Calculations on the reaction IrCl(NH2)(g) + e⁻ → IrCl(g) + NH2⁺(g) + 2e⁻ with B2GP-PLYP-D3(BJ)//ωB97X-D3(BJ) (remark: not checked against measurements; a ground state's spin is unsure; spin-contaminated) yield a thermochemical threshold Eth(0 K) of 14.50 eV.
With optB88-vdW//rev-vdW-DF2, we obtain for the reaction Rh(cod)(Cp)* → Rh(cyclo[CCH2CH2CHCHCH2CH2CH])(Cp)* + H* on Rh(211) (cod: 1,5-cyclooctadiene) (remark: this method puts whole depositions too far uphill) a ΔE_rxn (species adsorbed separately) of -1.51 eV.
With rev-vdW-DF2, we obtain for HCOOH on bare NiSi(010), Miller indices referred to the Pnma cell with b as the short axis (associative (non-dissociative) adsorption at 0.89 nm⁻²) (remark: the thin slab distorts; the surface is metastable, as it has a lower form) a shortest O(adsorbate)-Si(surface) bond length of 1.70 Å.
With DFT-r2SCAN, we obtain for interstitial H in amorphous InGaZnO4 of low density (5.24 g/cm³) (charge -1, with H bonded to In at 1.77 Å, and 2.69 Å from the nearest O) (remark: a learned potential made the glass; this method's wavenumbers just missed their lab check) a frequency of the highest harmonic H mode of 1582 1/cm and a net charge on H by Bader partitioning of -0.38 e.
With RPBE + transition-state theory with r²SCAN vibrations, we obtain for Re vacancy in Al6Re (space group Cmcm) (remark: the same calculation in r2SCAN missed its lab check on diffusion in compounds; a lower path may exist; may not be converged with the cell's size) a log10 Dd ∥ c (defect diffusivity in cm²/s, T = 300 °C) of -35.8.
Calculations on a Ti atom (bonded to 4 O, and to O of the surface) of intact adsorbed Ti(OMe)4 on a-Al2O3 with OH coverage of 7.2 nm⁻² (surface coverage 0.90 nm⁻²) with r²SCAN ΔSCF on r²SCAN+rVV10 geometries (remark: its lab check passed, but had no case like this; one small patch, and a learned potential made the glass; the surface is metastable, as it has a lower form; its calibration, in a metal, may not carry over; less sure, as electrons probably drifted into a level that the hole pulls down; less sure for a transition metal in a compound) yield a Ti 2p3/2 core ionization energy (relative to the vacuum level of the surface with no adsorbate, calibrated using one experimental peak) of 463.03 eV.
With rev-vdW-DF2, we obtain for MoCl4 adsorbed on Cl-precovered Mo(110) with 5.3 Cl atoms per nm² (periodic surface cell of 1.12 square nanometres) (remark: this method missed its lab check on clean surfaces; the layer rearranges into a higher form than its reference, and a lower one may exist; it may split as it lands; an adsorbed state may be short-lived) an adsorption energy penalty vs. the clean surface (positive = weaker binding) of 1.54 eV.
Calculations on silicon atoms randomly occupying nickel lattice sites in Ni2Si (space group Pnma, #62) (6.2 defects per 100 lattice sites, i.e. 9% of the Ni sublattice, static lattice, directionally averaged) with LDA + Kubo-Greenwood on PBEsol geometries (remark: not checked against measurements) yield a ρ_res of 71.2 μΩ-cm and a residual resistivity per unit defect concentration of 11 μΩ cm per % of sites.